Calculated properties

Formula  System  Functional  Transition-state interatomic distance of the Si–P bond made in the reaction [Å]  Transition-state interatomic distance of the N–In bond made in the reaction [Å]  d(Si–N) at the TS (bond cleaved) [Å]  Lower bound on the magnitude of the imaginary frequency at the transition state [cm-1]
adsorbate-free InP(110)  reaction SiMe3(NMe2) → SiMe3* + NMe2* (dissociative adsorption), 1.47 nm² surface cell  r²SCAN+rVV10  2.60  2.27  2.09  69